Calculations on a (110)-oriented surface of lanthanum nickel carbide (La2Ni5C3) [P4/mbm, no. 127] (outermost layer half a layer of Ni, subsurface C) with r2SCAN yield a work function Φ of 3.22 eV.
With r2SCAN, we obtain for the (11-2) surface of Gd5Ru2O12 [C2/m] (ending in O over RuO4) an occupied surface-state level above the bulk VBM of 0.41 eV and a mean of the two principal surface stresses (tension positive) of 1.7 N/m.
Calculations on a random alloy of ZnSe0.929O0.071 [P63mc, no. 186] with HSE06 yield a theoretical E_g of 1.98 eV.
With r2SCAN, we obtain for a (110)-oriented surface of lanthanum yttrium vanadium oxide (LaYV2O8) [I-4m2, no. 119] (outermost layer 2 O, subsurface YV, from the bulk band edges) a VBM depth below vacuum of 8.23 eV.
Calculations on the (11-1) surface of V5S8 [C2/m] (ending in S over S and V) with r2SCAN yield a mean of the two principal surface stresses (tension positive) of 0.0 N/m.
Calculations on In2GeSe4 (100) [C2/m, no. 12] (outermost layer half a layer of Ge, subsurface Se, from the bulk band edges) with HSE06 yield an electron affinity (EA) of 4.43 eV.
Calculations on Y5TiN6 [C2/m] with r2SCAN yield an atomic volume of 13.6 A^3/atom.
With PBE0, we obtain for the (N(O)–Mg(Sc)) defect complex in cubic Sc2O3 [Ia-3, no. 206] (remark: Mg_Sc–N_O(+4) can rearrange into a lower defect; the host may rearrange around Mg_Sc–N_O(+4)) a (3+/4+) transition level above the valence band of 0.98 eV.